Computed values

compound; space group; theory; remark; direction-averaged hole mass mh (harmonic mean) [m0]
C₂₂I₁₄; C2/m; r2SCAN+rVV10; doubtful; 1.297